Calculated properties

ordered Sn0.5Si0.5O2 (P2_1, no. 4), cell parameters taken from GeSiO4 by DFT-PBE → average nearest-neighbor distance 1.680 Å, average of the 4 shortest interatomic distances from the Sn site 1.953 Å